Simulation summary

formula; symmetry; system; method; remark; net spin moment of the cell [μB]; largest spin moment on one atom [μB]
Zr3Ge3N8; R3; substitutional Sb impurity at the Zr site, substitution level 1/6; GGA-PBE; doubtful: the moment doesn't fit the electron count, so bands are partly filled on this k-mesh; 0.779; 0.178